formula	symmetry	system	theory	remark	result
LiNO3·3H2O	Cmcm	electrons	HSE06 with spin–orbit coupling	-	highest power factor over relaxation time (300 K) 6.4 ×10¹⁰ W/(m K² s); highest power factor over relaxation time (600 K) 11 ×10¹⁰ W/(m K² s); highest power factor over relaxation time (900 K) 12 ×10¹⁰ W/(m K² s)
K2O2	Cmce	holes	r2SCAN with spin–orbit coupling	The holes are so heavy that they may hop rather than move in bands, which the calculation assumes	highest power factor over relaxation time (300 K) 16 ×10¹⁰ W/(m K² s); highest power factor over relaxation time (600 K) 17 ×10¹⁰ W/(m K² s); highest power factor over relaxation time (900 K) 15 ×10¹⁰ W/(m K² s)
BiCuS	P1	electrons	r2SCAN with spin–orbit coupling	The undoped crystal's own electrons and holes change the coefficient by 10 μV/K or more up to 10²⁰ per cm³ at 300 K, up to 10²¹ at 600 K and up to 10²¹ at 900 K, and the second set's often at heavier doping and lower temperature too. Those values, of which some even have their sign reversed, hang on the overlap, and on giving electrons and holes the same relaxation time. r2SCAN can close a real gap. HSE06 gives these bands no gap	highest power factor over relaxation time (300 K) 2.0 ×10¹⁰ W/(m K² s); highest power factor over relaxation time (600 K) 6.0 ×10¹⁰ W/(m K² s); highest power factor over relaxation time (900 K) 8.3 ×10¹⁰ W/(m K² s)
cubic Ba₂AlSbO₆	Fm3̄m	conduction-band electrons	r2SCAN with spin–orbit coupling	-	highest power factor over relaxation time (300 K) 2.2 ×10¹⁰ W/(m K² s); highest power factor over relaxation time (600 K) 6.0 ×10¹⁰ W/(m K² s); highest power factor over relaxation time (900 K) 11 ×10¹⁰ W/(m K² s)
ZnCrO4	Cmcm	holes	HSE06 with spin–orbit coupling	-	highest power factor over relaxation time (300 K) 5.9 ×10¹⁰ W/(m K² s); highest power factor over relaxation time (600 K) 22 ×10¹⁰ W/(m K² s); highest power factor over relaxation time (900 K) 37 ×10¹⁰ W/(m K² s)
NbO2	C2/m	holes	HSE06 with spin–orbit coupling	-	highest power factor over relaxation time (300 K) 10 ×10¹⁰ W/(m K² s); highest power factor over relaxation time (600 K) 17 ×10¹⁰ W/(m K² s); highest power factor over relaxation time (900 K) 15 ×10¹⁰ W/(m K² s)
orthorhombic Ca₂GeS₄	Pnma	p-type conduction	r2SCAN with spin–orbit coupling	-	highest power factor over relaxation time (300 K) 13 ×10¹⁰ W/(m K² s); highest power factor over relaxation time (600 K) 19 ×10¹⁰ W/(m K² s); highest power factor over relaxation time (900 K) 20 ×10¹⁰ W/(m K² s)
trigonal SrMg₂As₂	P3̄m1	p-type conduction	r2SCAN with spin–orbit coupling	-	highest power factor over relaxation time (300 K) 6.3 ×10¹⁰ W/(m K² s); highest power factor over relaxation time (600 K) 23 ×10¹⁰ W/(m K² s); highest power factor over relaxation time (900 K) 45 ×10¹⁰ W/(m K² s)
BaMg2Ge2	I4/mmm	holes	r2SCAN with spin–orbit coupling	The undoped crystal's own electrons and holes change the coefficient by 10 μV/K or more up to 10²⁰ per cm³ at 300 K, up to 10²¹ at 600 K and up to 10²¹ at 900 K, and the second set's often at heavier doping and lower temperature too. Those values, of which some even have their sign reversed, hang on the overlap, and on giving electrons and holes the same relaxation time. r2SCAN can close a real gap. HSE06 gives these bands no gap	highest power factor over relaxation time (300 K) 0.97 ×10¹⁰ W/(m K² s); highest power factor over relaxation time (600 K) 3.9 ×10¹⁰ W/(m K² s); highest power factor over relaxation time (900 K) 4.5 ×10¹⁰ W/(m K² s)
tetragonal InAlSb₂	P4̄m2	conduction-band electrons	HSE06 with spin–orbit coupling	-	highest power factor over relaxation time (with a coefficient of at least 100 microvolt per K, 300 K) 6.1 ×10¹⁰ W/(m K² s); highest power factor over relaxation time (with a coefficient of at least 100 microvolt per K, 600 K) 38 ×10¹⁰ W/(m K² s)
ZnInGaTe4	I-4	electrons	r2SCAN with spin–orbit coupling	-	highest power factor over relaxation time (with a coefficient of at least 100 microvolt per K, 300 K) 8.5 ×10¹⁰ W/(m K² s); highest power factor over relaxation time (with a coefficient of at least 100 microvolt per K, 600 K) 31 ×10¹⁰ W/(m K² s)
PrAuSn	P63mc	holes	r2SCAN with spin–orbit coupling	The undoped crystal's own electrons and holes change the coefficient by 10 μV/K or more up to 10²⁰ per cm³ at 300 K, up to 10²⁰ at 600 K and up to 10²⁰ at 900 K, and the second set's often at heavier doping and lower temperature too. Those values, of which some even have their sign reversed, hang on the overlap, and on giving electrons and holes the same relaxation time. r2SCAN can close a real gap. In the DFT code and without spin-orbit coupling, HSE06 gives these bands no gap	highest power factor over relaxation time (300 K) 0.85 ×10¹⁰ W/(m K² s); highest power factor over relaxation time (600 K) 4.0 ×10¹⁰ W/(m K² s); highest power factor over relaxation time (900 K) 9.0 ×10¹⁰ W/(m K² s)
half-Heusler niobium iron antimonide	-	conduction-band electrons	r2SCAN with spin–orbit coupling	The undoped crystal's own electrons and holes change the coefficient by 10 μV/K or more up to 10¹⁸ per cm³ at 600 K and up to 10¹⁹ at 900 K, and the second set's often at heavier doping and lower temperature too. Those values hang on the gap, and on giving electrons and holes the same relaxation time. HSE06 gives these bands a gap of 1.25 eV	highest power factor over relaxation time (300 K) 7.6 ×10¹⁰ W/(m K² s); highest power factor over relaxation time (600 K) 21 ×10¹⁰ W/(m K² s); highest power factor over relaxation time (900 K) 36 ×10¹⁰ W/(m K² s)
orthorhombic Y₂SeS₂	Immm	p-type conduction	r2SCAN with spin–orbit coupling	-	highest power factor over relaxation time (300 K) 12 ×10¹⁰ W/(m K² s); highest power factor over relaxation time (600 K) 30 ×10¹⁰ W/(m K² s); highest power factor over relaxation time (900 K) 43 ×10¹⁰ W/(m K² s)
MgS2O6F2	P-3	holes	r2SCAN with spin–orbit coupling	The holes are so heavy that they may hop rather than move in bands, which the calculation assumes	highest power factor over relaxation time (300 K) 17 ×10¹⁰ W/(m K² s); highest power factor over relaxation time (600 K) 16 ×10¹⁰ W/(m K² s); highest power factor over relaxation time (900 K) 14 ×10¹⁰ W/(m K² s)
cubic Sr₂AgBi	Fm3̄m	p-type conduction	r2SCAN with spin–orbit coupling	The undoped crystal's own electrons and holes change the coefficient by 10 μV/K or more up to 10¹⁹ per cm³ at 300 K, up to 10²⁰ at 600 K and up to 10²⁰ at 900 K, and the second set's often at heavier doping and lower temperature too. Those values, of which some even have their sign reversed, hang on the gap, and on giving electrons and holes the same relaxation time. r2SCAN usually makes a gap too narrow. HSE06 gives these bands a gap of 0.04 eV	highest power factor over relaxation time (300 K) 18 ×10¹⁰ W/(m K² s); highest power factor over relaxation time (600 K) 54 ×10¹⁰ W/(m K² s); highest power factor over relaxation time (900 K) 90 ×10¹⁰ W/(m K² s)
tetragonal Ag₂CuAsSe₄	I4̄	conduction-band electrons	HSE06 with spin–orbit coupling	-	highest power factor over relaxation time (300 K) 4.2 ×10¹⁰ W/(m K² s); highest power factor over relaxation time (600 K) 13 ×10¹⁰ W/(m K² s); highest power factor over relaxation time (900 K) 23 ×10¹⁰ W/(m K² s)
In2SbP	I-42d	holes	r2SCAN with spin–orbit coupling	The undoped crystal's own electrons and holes change the coefficient by 10 μV/K or more up to 10¹⁸ per cm³ at 600 K and up to 10¹⁹ at 900 K, and the second set's often at heavier doping and lower temperature too. Those values, of which some even have their sign reversed, hang on the gap, and on giving electrons and holes the same relaxation time. r2SCAN usually makes a gap too narrow. HSE06 gives these bands a gap of 0.69 eV	highest power factor over relaxation time (with a coefficient of at least 100 microvolt per K, 300 K) 5.3 ×10¹⁰ W/(m K² s); highest power factor over relaxation time (with a coefficient of at least 100 microvolt per K, 600 K) 21 ×10¹⁰ W/(m K² s)
Mg2Sn2AsP3	C2	electrons	r2SCAN with spin–orbit coupling	-	highest power factor over relaxation time (with a coefficient of at least 100 microvolt per K, 300 K) 15 ×10¹⁰ W/(m K² s)
orthorhombic Sr₂CaMoO₆	Pmmn	conduction-band electrons	r2SCAN with spin–orbit coupling	-	highest power factor over relaxation time (300 K) 16 ×10¹⁰ W/(m K² s); highest power factor over relaxation time (600 K) 39 ×10¹⁰ W/(m K² s); highest power factor over relaxation time (900 K) 51 ×10¹⁰ W/(m K² s)
K2Zn(H2P2O7)2·2H2O	P-1	electrons	r2SCAN with spin–orbit coupling	-	highest power factor over relaxation time (300 K) 3.0 ×10¹⁰ W/(m K² s); highest power factor over relaxation time (600 K) 8.4 ×10¹⁰ W/(m K² s); highest power factor over relaxation time (900 K) 15 ×10¹⁰ W/(m K² s)
monoclinic Sr₂LaSbO₆	P2₁/c	conduction-band electrons	HSE06 with spin–orbit coupling	-	highest power factor over relaxation time (with a coefficient of at least 100 microvolt per K, 300 K) 6.4 ×10¹⁰ W/(m K² s); highest power factor over relaxation time (with a coefficient of at least 100 microvolt per K, 600 K) 29 ×10¹⁰ W/(m K² s)
monoclinic BaPd₂Se₄	P2₁/m	conduction-band electrons	r2SCAN with spin–orbit coupling	The undoped crystal's own electrons and holes change the coefficient by 10 μV/K or more up to 10¹⁸ per cm³ at 600 K and up to 10¹⁹ at 900 K, and the second set's often at heavier doping and lower temperature too. Those values hang on the gap, and on giving electrons and holes the same relaxation time. r2SCAN usually makes a gap too narrow. HSE06 gives these bands a gap of 1.09 eV	highest power factor over relaxation time (300 K) 4.1 ×10¹⁰ W/(m K² s); highest power factor over relaxation time (600 K) 10 ×10¹⁰ W/(m K² s); highest power factor over relaxation time (900 K) 17 ×10¹⁰ W/(m K² s)
cubic GeAs₄Se₈	F4̄3m	conduction-band electrons	r2SCAN with spin–orbit coupling	The undoped crystal's own electrons and holes change the coefficient by 10 μV/K or more up to 10¹⁸ per cm³ at 600 K and up to 10¹⁹ at 900 K, and the second set's often at heavier doping and lower temperature too. Those values hang on the gap, and on giving electrons and holes the same relaxation time. r2SCAN usually makes a gap too narrow. HSE06 gives these bands a gap of 0.85 eV	highest power factor over relaxation time (300 K) 7.7 ×10¹⁰ W/(m K² s); highest power factor over relaxation time (600 K) 22 ×10¹⁰ W/(m K² s); highest power factor over relaxation time (900 K) 36 ×10¹⁰ W/(m K² s)
HgBeTe2	I-42d	electrons	r2SCAN with spin–orbit coupling	-	highest power factor over relaxation time (300 K) 15 ×10¹⁰ W/(m K² s); highest power factor over relaxation time (600 K) 44 ×10¹⁰ W/(m K² s); highest power factor over relaxation time (900 K) 74 ×10¹⁰ W/(m K² s)
tetragonal Hg₄BeSe₅	I4̄	conduction-band electrons	r2SCAN with spin–orbit coupling	The undoped crystal's own electrons and holes change the coefficient by 10 μV/K or more up to 10¹⁸ per cm³ at 600 K and up to 10¹⁹ at 900 K, and the second set's often at heavier doping and lower temperature too. Those values hang on the gap, and on giving electrons and holes the same relaxation time. r2SCAN usually makes a gap too narrow. HSE06 gives these bands a gap of 0.50 eV	highest power factor over relaxation time (with a coefficient of at least 100 microvolt per K, 300 K) 0.43 ×10¹⁰ W/(m K² s); highest power factor over relaxation time (with a coefficient of at least 100 microvolt per K, 600 K) 1.6 ×10¹⁰ W/(m K² s); highest power factor over relaxation time (with a coefficient of at least 100 microvolt per K, 900 K) 3.3 ×10¹⁰ W/(m K² s)
monoclinic CdSnSbP	Cc	p-type conduction	r2SCAN with spin–orbit coupling	The undoped crystal's own electrons and holes change the coefficient by 10 μV/K or more up to 10¹⁸ per cm³ at 600 K and up to 10¹⁹ at 900 K, and the second set's often at heavier doping and lower temperature too. Those values, of which some even have their sign reversed, hang on the gap, and on giving electrons and holes the same relaxation time. r2SCAN usually makes a gap too narrow. HSE06 gives these bands a gap of 0.56 eV	highest power factor over relaxation time (300 K) 6.3 ×10¹⁰ W/(m K² s); highest power factor over relaxation time (600 K) 23 ×10¹⁰ W/(m K² s); highest power factor over relaxation time (900 K) 43 ×10¹⁰ W/(m K² s)
monoclinic BiRuSe	P2₁/c	p-type conduction	r2SCAN with spin–orbit coupling	The undoped crystal's own electrons and holes change the coefficient by 10 μV/K or more up to 10¹⁹ per cm³ at 600 K and up to 10²⁰ at 900 K, and the second set's often at heavier doping and lower temperature too. Those values, of which some even have their sign reversed, hang on the gap, and on giving electrons and holes the same relaxation time. r2SCAN usually makes a gap too narrow. HSE06 gives these bands a gap of 0.80 eV	highest power factor over relaxation time (with a coefficient of at least 100 microvolt per K, 300 K) 16 ×10¹⁰ W/(m K² s)
monoclinic Cd₃Se₂S	Cc	p-type conduction	HSE06 with spin–orbit coupling	-	highest power factor over relaxation time (with a coefficient of at least 100 microvolt per K, 300 K) 7.3 ×10¹⁰ W/(m K² s)
tetragonal AgCuCdGeSe₄	I4̄	p-type conduction	HSE06 with spin–orbit coupling	-	highest power factor over relaxation time (with a coefficient of at least 100 microvolt per K, 300 K) 7.6 ×10¹⁰ W/(m K² s)
tetragonal Ag₂HgSiTe₄	I4̄2m	p-type conduction	HSE06 with spin–orbit coupling	-	highest power factor over relaxation time (with a coefficient of at least 100 microvolt per K, 300 K) 4.8 ×10¹⁰ W/(m K² s); highest power factor over relaxation time (with a coefficient of at least 100 microvolt per K, 600 K) 19 ×10¹⁰ W/(m K² s)
monoclinic TiSnO₄	Cm	p-type conduction	HSE06 with spin–orbit coupling	-	highest power factor over relaxation time (300 K) 5.1 ×10¹⁰ W/(m K² s); highest power factor over relaxation time (600 K) 13 ×10¹⁰ W/(m K² s); highest power factor over relaxation time (900 K) 22 ×10¹⁰ W/(m K² s)